Calculated properties

TaNbO5 (C2), N substituting for O (site 2 of 6), 10% N
functional: SCAN0
remark: doubtful
theoretical widest gap near the Fermi level: 2.707 eV

AuIn (Cmcm), (001) surface plane, 10.7 Å film
functional: PET-OMat-S (machine-learned potential)
surface energy: 0.62 J/m²